Computed values

Task: estimate the DFT (r2SCAN) result for TaMo3 (Immm) (under +4.5% shear between [010] and [001]) (remark: without LO-TO splitting).
Answer: maximum zone-center phonon frequency (no LO-TO splitting) 269 cm-1

Task: estimate the TPSS result for beta-tin (-1.2% axial strain in the [100] direction) (remark: doubtful).
Answer: strain-induced change in total energy -0.911 meV/atom

Q: What does vdW-DF3-opt1 give for MgPd5Al4 (P4/mmm) (remark: doubtful: it includes the strain energy of another functional's geometry)?
A: The formation enthalpy is -0.9 eV/atom.

Q: What does SevenNet-0+D3(BJ) (machine-learned potential) give for BaRhAsO6 (P312)?
A: The bulk modulus B is 92 GPa.